Calculated properties

MgHfTa2O8 in C2 was studied in PBEsol, where its calculated E_g^dir equals 3.869 eV.

Within BLYP, vacancy-ordered double perovskite cesium hexachlorotellurate(IV) in Fm-3m is found to have a calculated E_g^dir of 2.893 eV.

RbNaHI in P4mm was studied in PBE, where its calculated E_g^dir equals 3.613 eV.

ordered Mg0.5Zn0.5S0.5Se0.5 in P3m1 ((0001) in-plane biaxial strain of +2%) was studied in HSE06@PBE, where its calculated E_g^dir equals 2.541 eV.

Mg2Zn4S3Se3 in P3m1 was studied in PBEsol, where its calculated E_g^dir equals 1.623 eV.

Hf2ZrSnS8 in P-42m (at a pressure of 5 GPa) was studied in LDA, where its calculated E_g^dir equals 0.636 eV.

Within r²SCAN, CsRbPdIBr5 in Imm2 ([010], [100] shear strain component = +3%) is found to have a calculated E_g^dir of 0.468 eV.

HgPtF6 in R-3m was studied in GLLB-SC, where its calculated E_g^dir equals 3.690 eV.

zirconium(IV) silicate in P2/c (at a pressure of 6 GPa) was studied in r²SCAN+SOC, where its calculated E_g^dir equals 4.373 eV.

Within r²SCANh, tin(IV) oxide in P3121 is found to have a calculated E_g^dir of 3.118 eV. As measured, SnO2 (P42/mnm) has a band gap of 3.6 eV (n-type).

NaBiO2 in P4mm (at a pressure of 7.5 GPa) was studied in PBE+D3(BJ), where its calculated E_g^dir equals 1.060 eV.

Within HSE06@PBE, CdZnW2O8 in P2 (+3% uniaxial strain along [010]) is found to have a calculated E_g^dir of 4.758 eV.